Simulation summary

According to harmonic transition-state theory on optB88-vdW//rev-vdW-DF2, the reaction Rh(acac)(CO)2* → Rh(CO)2* + acac* on Rh(111) precovered with 11.4 Al per nm² (1.57 nm² cell, acac: acetylacetonate) (remark: the same calculation in rev-vdW-DF2 missed its lab check on clean surfaces' barriers; the surface itself rearranges; a bond is so stretched that an adsorbate may be little more than its pieces; it may split as it lands; the layer has a lower arrangement that the search missed; the barrier may be far too high, as the path may not begin at the reactant's lowest pose; the layer rearranges into a higher form than its reference, and a lower one may exist; the search may have missed a lower arrangement of the layer; may be too fast, as any rise to the separated fragments isn't counted) has a log10(kf/s⁻¹) at 200 °C of 7.2, a log10(kf/s⁻¹) at 300 °C of 8.1 and a log10(kf/s⁻¹) at 400 °C of 8.8.
According to harmonic transition-state theory on RPBE//rev-vdW-DF2, the reaction Al(CH3CH(CH2)CH3)(Cp)* → Al(CH3CH(CH2)CH3)* + (Cp)* on Al/Cu-terminated η2-CuAl(001) (axes b < c < a) has a log10(kf/s⁻¹) at 200 °C of 9.7, a log10(kf/s⁻¹) at 300 °C of 10.0, a log10(kf/s⁻¹) at 400 °C of 10.1 and a log10 of the reverse reaction rate per site in s⁻¹ at unit coverages and 300 °C of 4.9.
At the harmonic transition-state theory on r²SCAN+rVV10//rev-vdW-DF2 level, CH3CNCH3(a) → CH3CNCH2(a) + H(a) on CoSi2(110)-Co/Si (remark: the same calculation in rev-vdW-DF2 missed its lab check on barriers) shows a log10(kf/s⁻¹) at 200 °C of 2.1, a log10(kf/s⁻¹) at 300 °C of 3.9, a log10(kf/s⁻¹) at 400 °C of 5.2 and a log10 of the reverse reaction rate per site in s⁻¹ at unit coverages and 300 °C of 5.7.
At the harmonic transition-state theory on rev-vdW-DF2 level, dissociation of adsorbed Ta(CH3)3Cl2 into Ta(CH3)3Cl* and Cl* on Al-terminated Al3Ta(110) bearing 7.2 CH3 per nm² (slab area 1.4 × 10⁻¹⁴ cm² per cell) (remark: this method missed its lab check on clean surfaces' barriers; the layer has a lower arrangement that the search missed; only an estimate, as no saddle converged; may be too fast, as any rise to the separated fragments isn't counted) shows a log10(kf/s⁻¹) at 200 °C of -5.5, a log10(kf/s⁻¹) at 300 °C of -2.4, a log10(kf/s⁻¹) at 400 °C of -0.3 and a log10 of the reactive sticking coefficient at 300 °C, neglecting site blocking by the layer of -17.0.
At the harmonic transition-state theory on r²SCAN+rVV10//rev-vdW-DF2 level, the ring opening of adsorbed cyclo[C(CH3)N(CH3)SiHN(CH3)] to SiHN(C(CH3)(NCH3))(CH3)* on Co(0001) (remark: the same calculation in rev-vdW-DF2 missed its lab check on barriers; DFT didn't follow the whole path) shows a log10(kf/s⁻¹) at 200 °C of 12.4, a log10(kf/s⁻¹) at 300 °C of 12.5, a log10(kf/s⁻¹) at 400 °C of 12.6 and a log10 kr (s⁻¹) for the reverse reaction at 300 °C of 10.2.
According to harmonic transition-state theory on optB88-vdW//rev-vdW-DF2, the reaction NH3* + Cl* → NH2* + HCl* on Si/Ti-terminated C54-TiSi2(131) (axes a < b < c) (remark: the same calculation in rev-vdW-DF2 missed its lab check on barriers; freeing the products takes more than this barrier; a reactant or product has no intact minimum) has a log₁₀(k1/s⁻¹), forward step, per site with θ = 1 for each adsorbed reactant, T = 200 °C of -10.4, a log₁₀(k1/s⁻¹), forward step, per site with θ = 1 for each adsorbed reactant, T = 300 °C of -6.5 and a log₁₀(k1/s⁻¹), forward step, per site with θ = 1 for each adsorbed reactant, T = 400 °C of -3.7.
According to harmonic transition-state theory on optB88-vdW//rev-vdW-DF2, the reaction Sc(Me-amd)Cp2* → Sc(cyclo[CCHCHCHCH])(Me-amd)(Cp)* + H* on Al/Sc-terminated Al3Sc(111) precovered with 15.3 Al per nm² (2.03 nm² cell, Me-amd: N,N'-dimethylacetamidinate) (remark: the same calculation in rev-vdW-DF2 missed its lab check on clean surfaces' barriers; the surface itself rearranges; the layer rearranges into a higher form than its reference, and a lower one may exist; the barrier may be too low, as DFT didn't follow the whole path; only an estimate, as no saddle converged; may be too fast, as any rise to the separated fragments isn't counted) has a log10(kf/s⁻¹) at 200 °C of 5.0, a log10(kf/s⁻¹) at 300 °C of 6.1, a log10(kf/s⁻¹) at 400 °C of 6.9 and a log10 of the reactive sticking probability at 300 °C of -2.1.
According to harmonic transition-state theory on r²SCAN+rVV10//rev-vdW-DF2, the reaction Ni(EtCp)2* → Ni(cyclo[C(CHCH3)CHCHCHCH])(EtCp)* + H* on Ni/Si-terminated NiSi(111) precovered with 5.2 Cl per nm² (slab area 1.54 × 10⁻¹⁴ cm² per cell) (remark: the same calculation in rev-vdW-DF2 missed its lab check on clean surfaces' barriers; the layer rearranges into a higher form than its reference, and a lower one may exist; the search may have missed a lower arrangement of the layer; may be too fast, as any rise to the separated fragments isn't counted) has a log10(kf/s⁻¹) at 200 °C of 5.4, a log10(kf/s⁻¹) at 300 °C of 6.8 and a log10(kf/s⁻¹) at 400 °C of 7.8.
According to harmonic transition-state theory on rev-vdW-DF2, the reaction SiH2CH3* → SiHCH3* + H* on Si-terminated ZrSi2(021) (axes c < a < b) (remark: this method missed its lab check on barriers) has a log10(kf/s⁻¹) at 200 °C of 8.9, a log10(kf/s⁻¹) at 300 °C of 9.7, a log10(kf/s⁻¹) at 400 °C of 10.2 and a log10 of the reverse reaction rate per site in s⁻¹ at unit coverages and 300 °C of 7.0.
At the harmonic transition-state theory on r²SCAN+rVV10//rev-vdW-DF2 level, the reaction MoHCp(CO)3* → MoHCp(CO)2* + CO* on Mo(110) precovered with 9.1 CO per nm² (slab area 1.75 × 10⁻¹⁴ cm² per cell) (remark: the same calculation in rev-vdW-DF2 missed its lab check on clean surfaces' barriers; the saddle has no imaginary mode on a rigid slab; may be too fast, as any rise to the separated fragments isn't counted) shows a log10(kf/s⁻¹) at 200 °C of 12.3, a log10(kf/s⁻¹) at 300 °C of 12.4 and a log10(kf/s⁻¹) at 400 °C of 12.5.
According to harmonic transition-state theory on optB88-vdW//rev-vdW-DF2, the dissociation step *SiF(CH3)3 → *SiF(CH3)2 + *CH3 on the (111) facet of Pt (remark: the same calculation in rev-vdW-DF2 missed its lab check on barriers) has a log10(kf/s⁻¹) at 200 °C of 0.1, a log10(kf/s⁻¹) at 300 °C of 2.1, a log10(kf/s⁻¹) at 400 °C of 3.5, a log10 of the reverse reaction rate per site in s⁻¹ at unit coverages and 300 °C of -5.7 and a log10 of the reactive sticking probability at 300 °C of -8.2.
According to harmonic transition-state theory on rev-vdW-DF2, the surface reaction of adsorbed NH2 with adsorbed O, giving adsorbed NH and OH, on the mixed Sc/Si-terminated (010) face of ScSi with axes ordered c < a < b (remark: this method missed its lab check on barriers) has a log₁₀(k1/s⁻¹), forward step, per site with θ = 1 for each adsorbed reactant, T = 200 °C of 2.1, a log₁₀(k1/s⁻¹), forward step, per site with θ = 1 for each adsorbed reactant, T = 300 °C of 4.0, a log₁₀(k1/s⁻¹), forward step, per site with θ = 1 for each adsorbed reactant, T = 400 °C of 5.3 and a log10 of the reverse reaction rate per site in s⁻¹ at unit coverages and 300 °C of 9.9.
At the harmonic transition-state theory on optB88-vdW//rev-vdW-DF2 level, the reaction SiHBr3* → SiHBr2* + Br* on Si-terminated HfSi(210) (axes b < c < a) (remark: the same calculation in rev-vdW-DF2 missed its lab check on barriers; the barrier may be too low, as DFT didn't follow the whole path; it probably has a faster way to split) shows a log10(kf/s⁻¹) at 200 °C of 11.9, a log10(kf/s⁻¹) at 300 °C of 12.0, a log10(kf/s⁻¹) at 400 °C of 12.0, a log10 of the reverse reaction rate per site in s⁻¹ at unit coverages and 300 °C of 2.4 and a log10 of the reactive sticking probability at 300 °C of 0.0.
According to harmonic transition-state theory on r²SCAN+rVV10//rev-vdW-DF2, the elementary step MoCl5* + SiI3* → MoCl4* + SiClI3* on Si-terminated Mo5Si3(110) (remark: the same calculation in rev-vdW-DF2 missed its lab check on barriers; the saddle has no imaginary mode on a rigid slab; further bonds break past the saddle) has a log₁₀(k1/s⁻¹), forward step, per site with θ = 1 for each adsorbed reactant, T = 200 °C of 3.4, a log₁₀(k1/s⁻¹), forward step, per site with θ = 1 for each adsorbed reactant, T = 300 °C of 4.9 and a log₁₀(k1/s⁻¹), forward step, per site with θ = 1 for each adsorbed reactant, T = 400 °C of 6.0.
At the harmonic transition-state theory on rev-vdW-DF2 level, the reaction CH3C* → CH3* + C* on Al-terminated D023-ZrAl3(110) (remark: this method missed its lab check on barriers) shows a log10(kf/s⁻¹) at 200 °C of -0.7, a log10(kf/s⁻¹) at 300 °C of 1.7, a log10(kf/s⁻¹) at 400 °C of 3.5 and a log10 of the reverse reaction rate per site in s⁻¹ at unit coverages and 300 °C of 3.1.
At the harmonic transition-state theory on r²SCAN+rVV10//rev-vdW-DF2 level, the reaction Al(CH3CH(CH2)CH3)(dmap)* → Al(CH3CH(CH2)CH3)* + dmap* on Al-terminated NiAl(100) (dmap: 1-dimethylamino-2-propoxide) (remark: the same calculation in rev-vdW-DF2 missed its lab check on barriers; DFT didn't follow the whole path) shows a log10(kf/s⁻¹) at 200 °C of 3.2, a log10(kf/s⁻¹) at 300 °C of 4.9, a log10(kf/s⁻¹) at 400 °C of 6.1 and a log10 of the reverse reaction rate per site in s⁻¹ at unit coverages and 300 °C of 2.3.
According to harmonic transition-state theory on RPBE//rev-vdW-DF2, the reaction Ru(acac)2(CO)2* → Ru(acac)2(CO)* + CO* on Al-terminated RuAl(100) precovered with 22.3 Ru per nm² (1.61 nm² cell, acac: acetylacetonate) (remark: the program warned about an electronic state; the search may have missed a lower arrangement of the layer; may be too fast, as any rise to the separated fragments isn't counted) has a log10(kf/s⁻¹) at 200 °C of 1.0, a log10(kf/s⁻¹) at 300 °C of 3.3, a log10(kf/s⁻¹) at 400 °C of 4.9 and a log10 of the reactive sticking probability at 300 °C of -4.0.
According to harmonic transition-state theory on r²SCAN+rVV10//rev-vdW-DF2, SiHF3(a) → SiHF2(a) + F(a) on Ti5Si3(0001)-Si/Ti (remark: the same calculation in rev-vdW-DF2 missed its lab check on barriers; run without spin, with rev-vdW-DF2's change with spin added; the program warned about an electronic state; the barrier may be too low, as DFT didn't follow the whole path; it probably has a faster way to split) has a log10(kf/s⁻¹) at 200 °C of 9.7, a log10(kf/s⁻¹) at 300 °C of 10.3, a log10(kf/s⁻¹) at 400 °C of 10.7, a log10 of the reverse reaction rate per site in s⁻¹ at unit coverages and 300 °C of 0.3 and a log10 of the reactive sticking probability at 300 °C of 0.0.
At the harmonic transition-state theory on optB88-vdW//rev-vdW-DF2 level, the elementary step AlH(dmap)* → AlH* + dmap* over the Ni(111) slab (dmap: 1-dimethylamino-2-propoxide) (remark: the same calculation in rev-vdW-DF2 missed its lab check on barriers; DFT didn't follow the whole path) shows a log10(kf/s⁻¹) at 200 °C of 9.1, a log10(kf/s⁻¹) at 300 °C of 9.8, a log10(kf/s⁻¹) at 400 °C of 10.3 and a log10 of the reverse reaction rate per site in s⁻¹ at unit coverages and 300 °C of 7.3.
According to harmonic transition-state theory on optB88-vdW//rev-vdW-DF2, the reaction H2* → 2 H* on Ru(0001) precovered with 11.8 F per nm² (1.02 nm² cell) (remark: the same calculation in rev-vdW-DF2 missed its lab check on clean surfaces' barriers) has a log10(kf/s⁻¹) at 200 °C of 2.7, a log10(kf/s⁻¹) at 300 °C of 4.0, a log10(kf/s⁻¹) at 400 °C of 4.9, a log10 of the reverse reaction rate per site in s⁻¹ at unit coverages and 300 °C of 8.0 and a log10 of the reactive sticking coefficient at 300 °C, neglecting site blocking by the layer of -7.9.
According to harmonic transition-state theory on RPBE//rev-vdW-DF2, SiH2* → SiH* + H* on Ir(100) (remark: no saddle was found on the path) has a log10(kf/s⁻¹) at 200 °C of 13.0, a log10(kf/s⁻¹) at 300 °C of 13.1, a log10(kf/s⁻¹) at 400 °C of 13.1 and a log10 of the reverse reaction rate per site in s⁻¹ at unit coverages and 300 °C of -1.0.
According to harmonic transition-state theory on optB88-vdW//rev-vdW-DF2, the reaction Al(CH3)* → Al* + CH3* on Al/Rh-terminated RhAl(110) precovered with 5.9 Al(CH3) per nm² (slab area 1.01 × 10⁻¹⁴ cm² per cell) (remark: the same calculation in rev-vdW-DF2 missed its lab check on clean surfaces' barriers; the barrier may be too high, as the path starts above the reactants' lowest state; the saddle has no imaginary mode on a rigid slab) has a log10(kf/s⁻¹) at 200 °C of -7.1, a log10(kf/s⁻¹) at 300 °C of -3.6 and a log10(kf/s⁻¹) at 400 °C of -1.2.
According to harmonic transition-state theory on optB88-vdW//rev-vdW-DF2, the dissociation step *W(C2H4)Br → *WBr + *C2H4 on the (110) facet of W (remark: the same calculation in rev-vdW-DF2 missed its lab check on barriers) has a log10(kf/s⁻¹) at 200 °C of -3.3, a log10(kf/s⁻¹) at 300 °C of -0.5, a log10(kf/s⁻¹) at 400 °C of 1.4 and a log10 of the reverse reaction rate per site in s⁻¹ at unit coverages and 300 °C of 2.3.
At the harmonic transition-state theory on rev-vdW-DF2 level, the reaction Al(CH3)2Cl* → Al(CH3)Cl* + CH3* on Al/Co-terminated CoAl(110) precovered with 6.6 CH3 per nm² (0.91 nm² cell) (remark: this method missed its lab check on clean surfaces' barriers; the layer rearranges into a higher form than its reference, and a lower one may exist; an adsorbed state may be short-lived; the barrier may be too high, as the path starts above the reactants' lowest state; the saddle has no imaginary mode on a rigid slab; may be too fast, as any rise to the separated fragments isn't counted) shows a log10(kf/s⁻¹) at 200 °C of 1.8, a log10(kf/s⁻¹) at 300 °C of 3.6 and a log10(kf/s⁻¹) at 400 °C of 4.9.
According to harmonic transition-state theory on optB88-vdW//rev-vdW-DF2, Al(CH3)3* → Al(CH3)2* + CH3* on Al-terminated Ni2Al3(10-11) (remark: the same calculation in rev-vdW-DF2 missed its lab check on barriers; the saddle has no imaginary mode on a rigid slab) has a log10(kf/s⁻¹) at 200 °C of 12.8, a log10(kf/s⁻¹) at 300 °C of 12.8, a log10(kf/s⁻¹) at 400 °C of 12.8, a log10 of the reverse reaction rate per site in s⁻¹ at unit coverages and 300 °C of 7.5 and a log10 of the reactive sticking probability at 300 °C of 0.0.
According to harmonic transition-state theory on r²SCAN+rVV10//rev-vdW-DF2, the elementary step *Hf(NH2)F4 → *Hf(HF)(NH)F3 on the Hf/N-terminated (100) surface of HfN (remark: the same calculation in rev-vdW-DF2 missed its lab check on barriers) has a log10(kf/s⁻¹) at 200 °C of -13.3, a log10(kf/s⁻¹) at 300 °C of -8.6, a log10(kf/s⁻¹) at 400 °C of -5.3 and a log10 kr (s⁻¹) for the reverse reaction at 300 °C of 11.4.
According to harmonic transition-state theory on r²SCAN+rVV10//rev-vdW-DF2, the reaction SiHCl3* → SiHCl2* + Cl* on Si-terminated PtSi(011) (axes b < a < c) precovered with 3.8 PF3 per nm² (slab area 1.58 × 10⁻¹⁴ cm² per cell) (remark: the same calculation in rev-vdW-DF2 missed its lab check on clean surfaces' barriers; the layer has a lower arrangement that the search missed; the barrier may be too high, as the path starts above the reactants' lowest state; the layer rearranges into a higher form than its reference, and a lower one may exist; the saddle is mainly another motion than the bond's breaking; may be too fast, as any rise to the separated fragments isn't counted) has a log10(kf/s⁻¹) at 200 °C of 5.0, a log10(kf/s⁻¹) at 300 °C of 6.2, a log10(kf/s⁻¹) at 400 °C of 7.1 and a log10 of the reactive sticking coefficient at 300 °C, neglecting site blocking by the layer of -6.1.
At the harmonic transition-state theory on rev-vdW-DF2 level, the CCHCHCCHC* → CHCCHCHC* + C* step on the mixed Mo/Si-terminated (110) surface of tetragonal MoSi2 (remark: this method missed its lab check on barriers) shows a log10(kf/s⁻¹) at 200 °C of -4.3, a log10(kf/s⁻¹) at 300 °C of -1.1, a log10(kf/s⁻¹) at 400 °C of 1.1 and a log10 of the reverse reaction rate per site in s⁻¹ at unit coverages and 300 °C of -0.2.
At the harmonic transition-state theory on rev-vdW-DF2 level, the reaction Mo((CH3)3CN)2(HN(CH3)2)(NH)* → Mo((CH3)3CN)2(NH)* + HN(CH3)2* on Mo/N-terminated β-Mo2N(001) (remark: this method missed its lab check on barriers) shows a log10(kf/s⁻¹) at 200 °C of 8.9, a log10(kf/s⁻¹) at 300 °C of 9.6 and a log10(kf/s⁻¹) at 400 °C of 10.1.
According to harmonic transition-state theory on rev-vdW-DF2, the splitting of adsorbed MoOCl3 into adsorbed MoOCl2 and one chlorine adatom on Si-terminated Mo3Si(110) with silicon predeposited at an areal density of 17.7 atoms/nm² (slab area 1.35 × 10⁻¹⁴ cm² per cell) (remark: this method missed its lab check on clean surfaces' barriers; the surface itself rearranges; an adsorbed state may be short-lived; the layer rearranges into a higher form than its reference, and a lower one may exist; the search may have missed a lower arrangement of the layer; only an estimate, as no saddle converged) has a log10(kf/s⁻¹) at 200 °C of 11.7, a log10(kf/s⁻¹) at 300 °C of 11.8 and a log10(kf/s⁻¹) at 400 °C of 11.9.
At the harmonic transition-state theory on r²SCAN+rVV10//rev-vdW-DF2 level, the reaction Ti(N(CH3)2)2Cl2* → Ti(CH3NCH2)(N(CH3)2)Cl2* + H* on Al-terminated Al3Ti(110) precovered with 17.1 H per nm² (slab area 1.4 × 10⁻¹⁴ cm² per cell) (remark: the same calculation in rev-vdW-DF2 missed its lab check on clean surfaces' barriers; the layer rearranges into a higher form than its reference, and a lower one may exist; the barrier may be far too high, as the path may not begin at the reactant's lowest pose; the search may have missed a lower arrangement of the layer; the barrier may be too low, as DFT didn't follow the whole path; may be too fast, as any rise to the separated fragments isn't counted) shows a log10(kf/s⁻¹) at 200 °C of -0.7, a log10(kf/s⁻¹) at 300 °C of 1.7 and a log10(kf/s⁻¹) at 400 °C of 3.3.
At the harmonic transition-state theory on r²SCAN+rVV10//rev-vdW-DF2 level, the reaction Ni(PF3)* → Ni* + PF3* on Ni-terminated δ-Ni2Si(100) (axes b < a < c) precovered with 15.3 Si per nm² (slab area 1.05 × 10⁻¹⁴ cm² per cell) (remark: the same calculation in rev-vdW-DF2 missed its lab check on clean surfaces' barriers) shows a log10(kf/s⁻¹) at 200 °C of 1.1, a log10(kf/s⁻¹) at 300 °C of 3.3, a log10(kf/s⁻¹) at 400 °C of 4.9 and a log10 of the reverse reaction rate per site in s⁻¹ at unit coverages and 300 °C of 10.3.